Calculated properties

Calculations on a (101)-oriented intermetallic Fe2PtAl3 surface (P4/mmm, No. 123) (11.0 Å film) with DFT (LDA) (remark: doubtful: it includes the strain energy of another functional's geometry) yield a surface energy of 2.79 J/m2. With DFT-PBEsol, we obtain for a (10-11)-oriented intermetallic Fe3Ga2 surface (R-3m, No. 166) (12.5 Å film) a density of states within about 0.2 eV of the Fermi level of 0.776 states/eV per atom, a spin polarisation near the Fermi level of -39.25 % and a largest spin moment on one atom of 2.296 μB.